Compound	Case	Theory	Remark	Result
H<sub>2</sub> adsorbed on the Si-terminated (10-11) surface of hexagonal MoSi<sub>2</sub>	-	rev-vdW-DF2	-	ΔE<sub>ZPE</sub> upon adsorption 0.03 eV; adsorbate net charge from Bader charge analysis -0.01 e; Δφ on adsorption at 1.07 nm² per adsorbate -0.01 eV; highest harmonic wavenumber of the adsorbate 4267 cm⁻¹
SiCl<sub>3</sub>I adsorbed on Si-terminated PtSi(011) (axes b < a < c)	-	rev-vdW-DF2	-	ΔE<sub>ZPE</sub> upon adsorption 0.02 eV; adsorbate net charge from Bader charge analysis -0.01 e; Δφ on adsorption at 1.58 nm² per adsorbate -0.09 eV; highest harmonic wavenumber of the adsorbate 578 cm⁻¹
Ti(C<sub>6</sub>H<sub>6</sub>)<sub>2</sub> adsorbate on the silicon-terminated (111) face of TiSi<sub>2</sub> in the C54 structure	-	rev-vdW-DF2	-	ΔE<sub>ZPE</sub> upon adsorption 0.07 eV; adsorbate net charge from Bader charge analysis 0.40 e; Δφ on adsorption at 1.82 nm² per adsorbate -1.05 eV; highest harmonic wavenumber of the adsorbate 3131 cm⁻¹
CO adsorbed on Ni/Si-terminated NiSi(010) (axes b < a < c)	-	rev-vdW-DF2	-	ΔE<sub>ZPE</sub> upon adsorption 0.07 eV; adsorbate net charge from Bader charge analysis -0.19 e; Δφ on adsorption at 1.16 nm² per adsorbate 0.07 eV; highest harmonic wavenumber of the adsorbate 2010 cm⁻¹
CH<sub>2</sub>CCH<sub>2</sub> adsorbate on the mixed molybdenum/nitrogen termination of beta-Mo<sub>2</sub>N(001)	-	rev-vdW-DF2	-	ΔE<sub>ZPE</sub> upon adsorption 0.03 eV; adsorbate net charge from Bader charge analysis -0.96 e; Δφ on adsorption at 1.08 nm² per adsorbate -0.01 eV; highest harmonic wavenumber of the adsorbate 3073 cm⁻¹
IrF<sub>4</sub> adsorbed on Si-terminated IrSi(011) (axes b < a < c)	-	rev-vdW-DF2	some starts fell apart, so it may be short-lived	ΔE<sub>ZPE</sub> upon adsorption 0.01 eV; adsorbate net charge from Bader charge analysis -1.75 e; Δφ on adsorption at 1.57 nm² per adsorbate 0.36 eV; highest harmonic wavenumber of the adsorbate 558 cm⁻¹
HCl adsorbed on Al-terminated γ-TiAl(110)	-	rev-vdW-DF2	-	ΔE<sub>ZPE</sub> upon adsorption 0.01 eV; adsorbate net charge from Bader charge analysis -0.13 e; Δφ on adsorption at 1.37 nm² per adsorbate 0.29 eV; highest harmonic wavenumber of the adsorbate 2370 cm⁻¹
Rh(hfac)(CO)2 adsorbed on Rh(211)	hfac: hexafluoroacetylacetonate	rev-vdW-DF2	-	ΔE<sub>ZPE</sub> upon adsorption -0.12 eV; adsorbate net charge from Bader charge analysis -0.89 e; Δφ on adsorption at 1.78 nm² per adsorbate 0.57 eV; highest harmonic wavenumber of the adsorbate 3068 cm⁻¹
SiH<sub>3</sub>N(CH<sub>3</sub>)<sub>2</sub>* on Mo(110)	-	rev-vdW-DF2	some starts fell apart, so it may be short-lived	ΔE<sub>ZPE</sub> upon adsorption 0 eV; adsorbate net charge from Bader charge analysis -0.61 e; Δφ on adsorption at 1.12 nm² per adsorbate -0.60 eV; highest harmonic wavenumber of the adsorbate 2991 cm⁻¹
Al(CH3CH(CH2)CH3)2(N(CH3)2) adsorbed on Al-terminated Al3Ta(110)	-	rev-vdW-DF2	-	ΔE<sub>ZPE</sub> upon adsorption -0.01 eV; adsorbate net charge from Bader charge analysis -0.97 e; Δφ on adsorption at 1.86 nm² per adsorbate -0.44 eV; highest harmonic wavenumber of the adsorbate 3016 cm⁻¹
SiF<sub>2</sub> adsorbed on δ-Ni<sub>2</sub>Si(100) (b < a < c setting) with Ni termination	-	rev-vdW-DF2	-	ΔE<sub>ZPE</sub> upon adsorption 0.05 eV; adsorbate net charge from Bader charge analysis 0.21 e; Δφ on adsorption at 1.05 nm² per adsorbate 0.63 eV; highest harmonic wavenumber of the adsorbate 833 cm⁻¹
HI adsorbed on Ir(111)	-	rev-vdW-DF2	some starts fell apart, so it may be short-lived	ΔE<sub>ZPE</sub> upon adsorption 0.03 eV; adsorbate net charge from Bader charge analysis 0.26 e; Δφ on adsorption at 1.03 nm² per adsorbate -0.84 eV; highest harmonic wavenumber of the adsorbate 2022 cm⁻¹
CH<sub>3</sub>NHCHCH<sub>2</sub> on Co/Si-terminated CoSi(100)	-	rev-vdW-DF2	-	ΔE<sub>ZPE</sub> upon adsorption 0.08 eV; adsorbate net charge from Bader charge analysis -0.28 e; Δφ on adsorption at 1.17 nm² per adsorbate -0.92 eV; highest harmonic wavenumber of the adsorbate 3296 cm⁻¹
cyclo-CH(CH<sub>2</sub>CH<sub>3</sub>)CH<sub>2</sub>CH<sub>2</sub>CH<sub>2</sub>CH<sub>2</sub>_ads at the Al/Ni-terminated NiAl(110) surface	-	rev-vdW-DF2	-	ΔE<sub>ZPE</sub> upon adsorption -0.02 eV; adsorbate net charge from Bader charge analysis -0.10 e; Δφ on adsorption at 0.94 nm² per adsorbate -0.29 eV; highest harmonic wavenumber of the adsorbate 3002 cm⁻¹
surface-bound SiH<sub>3</sub>F on silicon-terminated Mo<sub>3</sub>Si(110)	-	rev-vdW-DF2	-	ΔE<sub>ZPE</sub> upon adsorption 0.02 eV; adsorbate net charge from Bader charge analysis -0.42 e; Δφ on adsorption at 1.35 nm² per adsorbate 0.22 eV; highest harmonic wavenumber of the adsorbate 2139 cm⁻¹
CH<sub>3</sub>C(O)NCH<sub>2</sub>* on Ru(0001)	-	rev-vdW-DF2	-	ΔE<sub>ZPE</sub> upon adsorption 0.05 eV; adsorbate net charge from Bader charge analysis -0.64 e; Δφ on adsorption at 1.02 nm² per adsorbate -0.94 eV; highest harmonic wavenumber of the adsorbate 3072 cm⁻¹
WOF adsorbed on W(110)	-	rev-vdW-DF2	-	ΔE<sub>ZPE</sub> upon adsorption 0.05 eV; adsorbate net charge from Bader charge analysis -0.64 e; Δφ on adsorption at 1.14 nm² per adsorbate 0.16 eV; highest harmonic wavenumber of the adsorbate 695 cm⁻¹
SiCl(CH3)3 adsorbed on Cu(111)	-	rev-vdW-DF2	-	ΔE<sub>ZPE</sub> upon adsorption 0 eV; adsorbate net charge from Bader charge analysis -0.02 e; Δφ on adsorption at 0.9 nm² per adsorbate -1.00 eV; highest harmonic wavenumber of the adsorbate 3030 cm⁻¹
HCl adsorbed on Si-terminated TiSi(210) (axes b < c < a)	-	rev-vdW-DF2	-	ΔE<sub>ZPE</sub> upon adsorption 0.04 eV; adsorbate net charge from Bader charge analysis -0.03 e; Δφ on adsorption at 0.97 nm² per adsorbate -0.43 eV; highest harmonic wavenumber of the adsorbate 2687 cm⁻¹
c-[C(CH<sub>2</sub>CH<sub>3</sub>)(SiH<sub>3</sub>)CHCHCHCH] adsorbed on CoSi<sub>2</sub>(111) with Si termination	-	rev-vdW-DF2	-	ΔE<sub>ZPE</sub> upon adsorption 0.02 eV; adsorbate net charge from Bader charge analysis 0.03 e; Δφ on adsorption at 1.12 nm² per adsorbate -0.45 eV; highest harmonic wavenumber of the adsorbate 3130 cm⁻¹
CH<sub>3</sub>CH<sub>2</sub>CH<sub>3</sub> on N-terminated ε-TaN(10-11)	-	rev-vdW-DF2	-	ΔE<sub>ZPE</sub> upon adsorption 0.01 eV; adsorbate net charge from Bader charge analysis -0.04 e; Δφ on adsorption at 1.12 nm² per adsorbate -0.45 eV; highest harmonic wavenumber of the adsorbate 3030 cm⁻¹
AlCpI2 adsorbed on Al-terminated Al3Ti(110)	-	rev-vdW-DF2	some starts fell apart, so it may be short-lived	ΔE<sub>ZPE</sub> upon adsorption -0.02 eV; adsorbate net charge from Bader charge analysis -1.26 e; Δφ on adsorption at 1.4 nm² per adsorbate 0.00 eV; highest harmonic wavenumber of the adsorbate 3131 cm⁻¹
AlI on Al/Co-terminated CoAl(110)	-	rev-vdW-DF2	-	ΔE<sub>ZPE</sub> upon adsorption 0.04 eV; adsorbate net charge from Bader charge analysis 0.71 e; Δφ on adsorption at 0.91 nm² per adsorbate 0.21 eV; highest harmonic wavenumber of the adsorbate 444 cm⁻¹
CH<sub>3</sub>CH<sub>2</sub>CH<sub>2</sub>CH<sub>3</sub> adsorbate on the silicon-terminated (112) face of tetragonal-phase WSi<sub>2</sub>	-	rev-vdW-DF2	-	ΔE<sub>ZPE</sub> upon adsorption 0 eV; adsorbate net charge from Bader charge analysis -0.04 e; Δφ on adsorption at 1.24 nm² per adsorbate -0.14 eV; highest harmonic wavenumber of the adsorbate 3000 cm⁻¹
SiCl2I2 adsorbed on Si-terminated NiSi2(111)	-	rev-vdW-DF2	-	ΔE<sub>ZPE</sub> upon adsorption 0.02 eV; adsorbate net charge from Bader charge analysis -0.02 e; Δφ on adsorption at 1.15 nm² per adsorbate -0.05 eV; highest harmonic wavenumber of the adsorbate 561 cm⁻¹
RuF5(ads) on RuAl(100) with Al termination	-	rev-vdW-DF2	-	ΔE<sub>ZPE</sub> upon adsorption 0.03 eV; adsorbate net charge from Bader charge analysis -2.98 e; Δφ on adsorption at 1.07 nm² per adsorbate 2.22 eV; highest harmonic wavenumber of the adsorbate 578 cm⁻¹
Sc(Me-amd)3 adsorbed on Al/Sc-terminated Al3Sc(111)	Me-amd: N,N'-dimethylacetamidinate	rev-vdW-DF2	-	ΔE<sub>ZPE</sub> upon adsorption 0.09 eV; adsorbate net charge from Bader charge analysis -0.50 e; Δφ on adsorption at 2.03 nm² per adsorbate -1.37 eV; highest harmonic wavenumber of the adsorbate 3082 cm⁻¹
atomic Br adsorbed on Si-terminated HfSi(210) (axes b < c < a)	-	rev-vdW-DF2	-	ΔE<sub>ZPE</sub> upon adsorption 0.02 eV; adsorbate net charge from Bader charge analysis -0.58 e; Δφ on adsorption at 1.07 nm² per adsorbate 0.51 eV; highest harmonic wavenumber of the adsorbate 183 cm⁻¹
Al(Me-amd)(N(CH<sub>3</sub>)<sub>2</sub>)2 on the mixed Al/Rh termination of RhAl(110)	Me-amd: N,N'-dimethylacetamidinate	rev-vdW-DF2	-	ΔE<sub>ZPE</sub> upon adsorption 0.09 eV; adsorbate net charge from Bader charge analysis -0.38 e; Δφ on adsorption at 1.77 nm² per adsorbate -1.41 eV; highest harmonic wavenumber of the adsorbate 3066 cm⁻¹
C<sub>2</sub>H<sub>4</sub> adsorbed at the Si-terminated (011) face of MnP-structured RhSi, with axes b < a < c	-	rev-vdW-DF2	-	ΔE<sub>ZPE</sub> upon adsorption 0.06 eV; adsorbate net charge from Bader charge analysis -1.17 e; Δφ on adsorption at 1.58 nm² per adsorbate -0.12 eV; highest harmonic wavenumber of the adsorbate 2985 cm⁻¹